{"compound": "Ca2TaO3", "space_group": "Immm", "method": "mBEEF", "atomic volume [A^3/atom]": 12.5}
{"compound": "LaMnNP", "space_group": "P4/nmm, tetragonal", "system": "(001) biaxial strain, ε = +3%", "method": "r²SCAN", "density of states within about 0.2 eV of the Fermi energy [states/eV per atom]": 0.166, "spin polarisation of the electronic states near the Fermi level [%]": 17.53, "max. atomic spin moment m_s [μB]": 1.991}